1. Ba8CuGa2 (space group C2/m), (001) surface, 15.0 Å film: LDA average DOS within approximately ±0.2 eV of the Fermi level 0.808 states/eV per atom
2. C2 N2 Ti5 V3 (space group Cm, #8): PBEsol+DMFT max. long-lived d moment (PM state) 0.198 Bohr magnetons, max. d-shell μ_inst 1.857 Bohr magnetons, effective mass enhancement 1.245
3. Nb1 Ru6 Ta1 (space group I4/mmm, #139), neutral missing Ta atom, 32 atoms per supercell: r2SCAN mean radial displacement of the defect's first coordination shell (positive outward) -0.101 angstrom, maximum host-atom displacement Δr_max 0.149 angstrom
4. Ga1 Mg1 Pd2 (space group P4/mmm, #123), neutral Mg-on-Pd antisite, 32 atoms per supercell: r2SCAN+rVV10 average DOS within approximately ±0.4 eV of the Fermi level 0.359 states/eV per atom
5. Ti2Ru3Ga (space group P4/mmm), (110) surface, 8.6 Å film: optPBE-vdW average DOS within approximately ±0.2 eV of the Fermi level 0.749 states/eV per atom
6. Mo2Ga2C (space group P63/mmc): rev-vdW-DF2 average DOS within approximately ±0.4 eV of the Fermi level 0.437 states/eV per atom
7. Au1 Ba1 Pd2(10-10) slab (space group R-3m, #166), film 8.0 angstroms in thickness: r2SCAN+SOC work function φ 3.6 eV
8. Cd1 Ce2 Pd2 (space group P4/mbm, #127): HSE06 calculated band-gap energy 0.0 eV
9. Pt1 S1 Se2 Y4 (space group P2/m, #10), Y-site La (next to 2 Pt, 1 S and 3 Se), 1-in-16 replacement: rev-vdW-DF2 average DOS within approximately ±0.4 eV of the Fermi level 0.553 states/eV per atom
10. Ag1 Ni2 Te3 (space group P-3m1, #164), Te-site I, 1-in-18 replacement: vdW-DF2 (remark: doubtful: it includes the strain energy of another functional's geometry) substitution energy -0.2 eV
11. Nb1 O14 Sb3 Sr4 (space group Cm, #8): PBEsol (remark: doubtful) m_h* (harmonic average over directions) 1.579 m_0
12. Cd3 O8 Sn2 Zn1 (space group Imm2, #44), neutral Cd-on-Sn antisite, 28 atoms per supercell: r2SCAN+D3(BJ)-ATM total spin moment per cell 2 Bohr magnetons, largest local spin magnetic moment μ_spin 0.371 Bohr magnetons
13. Fe4 Ge1(110) slab (space group I4/m, #87), film 4.4 angstroms in thickness: PBEsol mean nearest-neighbour distance 2.377 angstrom, extent of the slab's atomic coordinates along the surface normal 3.469 angstrom, separation of the closest pair of atoms 2.359 angstrom
14. InGa3As2Sb2 (space group C2), neutral In vacancy, 32-atom cell: HSE06 calculated widest gap in the density of states around E_F 0.391 eV, calculated HOMO-LUMO gap 0.000 eV
15. Hg1 S3 Sn2 (space group I4/mmm, #139): r2SCAN lattice parameter a 3.984 angstrom, unit cell dimension c 17.54 angstrom, ρ_calc 6.372 g/cm^3, mean nearest-neighbour distance 2.821 angstrom, separation of the closest pair of atoms 2.817 angstrom
16. Mo1 Ru12 W3 (space group Pmm2, #25), neutral missing W atom (site 3 of 3), 32 atoms per supercell: PBEsol average DOS within approximately ±0.4 eV of the Fermi level 0.990 states/eV per atom
17. tantalum dioxyfluoride (space group Imma, #74), neutral missing O atom (site 1 of 2), 32-atom cell, chemical potentials of the pure elements: r2SCAN E_f 6.3 eV
18. S3 Se1 W2 (space group P21/m, #11): PET-OMAD-S+D3(BJ) (machine-learned potential) volume per atom 17 Å³ per atom
19. Pd10Au2In3Bi (space group Pmmm): PET-OMAD-S (machine-learned potential) Hill shear modulus 54.96 GPa, isotropic Young's modulus in the Voigt–Reuss–Hill (VRH) scheme 147.3 GPa, highest zone-center phonon frequency of the computed cell 192.8 cm^-1, excess enthalpy over a mechanical mixture of I4/mmm Pd5AuIn2 and I4/mmm Pd5AuBi2 -14.66 meV atom⁻¹, Poisson's ratio from the Hill-averaged bulk and shear moduli 0.340, isotropic aggregate V_P 4.199 km s⁻¹
20. Y2Pt3CuGe4 (space group P-4m2), neutral Pt vacancy (4-fold site), 30-atom cell, from the pure elements: optB88-vdW (remark: doubtful: it includes the strain energy of another functional's geometry) E_f 1.4 eV
21. Al2 Cu4 Zn3(10-10) slab (space group P-3m1, #164), film 3.6 angstroms in thickness: LDA work function φ 4.2 eV
22. TaNbSi (space group Fmmm), (110) surface, 8.8 Å film: HISS+SOC work function φ 4.0 eV
23. PtNiGe (space group P4/nmm), neutral Ni vacancy, 24-atom cell: r2SCAN average DOS within approximately ±0.4 eV of the Fermi level 0.216 states/eV per atom
24. Mn1 Pt2 Zr1 (space group I4/mmm, #139): PBEsol single-crystal elastic constant C12 149.1 GPa, single-crystal elastic constant C13 158.1 GPa, single-crystal elastic constant C33 336.1 GPa, single-crystal elastic constant C44 104.0 GPa, largest local spin magnetic moment μ_spin 3.384 Bohr magnetons, Poisson's ratio from the Hill-averaged bulk and shear moduli 0.314
25. O12 V1 W4 (space group I4/mmm, #139), neutral interstitial vanadium, 34 atoms per supercell: HSEsol total spin moment per cell 5.852 Bohr magnetons, largest local spin magnetic moment μ_spin 2.402 Bohr magnetons
26. Ge5S2Se2Te (space group Cm), (010) surface, 5.9 Å film: PBEsol γ_surf 0.4 J/m²
27. As1 K1 Rb2(11-20) slab (space group P63/mmc, #194), film 14.6 angstroms in thickness: r2SCAN+SOC (remark: doubtful: it includes the strain energy of another functional's geometry) γ_surf 0.3 J/m²
28. V3S4 (space group P63/m): LDA (remark: doubtful: it includes the strain energy of another functional's geometry) formation energy -1.2 eV/atom
29. Y2H2BrI3 (space group P3m1): r2SCAN+D3(BJ) calculated widest gap in the density of states around E_F 3.341 eV, calculated HOMO-LUMO gap 3.341 eV
30. SrHN (space group Cmcm), (001) surface, 8.1 Å film: optB88-vdW E_vac − E_VBM 2.8 eV
31. Ga3 In2 N5 (space group I-4m2, #119), N-site P (site 2 of 3), 1-in-25 replacement: r2SCAN+rVV10 substitution energy 1.4 eV
32. PbRuTeO6 (space group P312), neutral Pb interstitial, 27-atom cell: PBEsol (remark: doubtful: the result may have an error that comes from the set-up or the analysis) maximum host-atom displacement Δr_max 2.911 angstrom